{"compound": "2H-MoSe2", "space_group": "P63/mmc", "system": "interstitial Na", "method": "r²SCAN+rVV10", "nearest-neighbour Na–Se distance, charge state +1 [Å]": 2.65}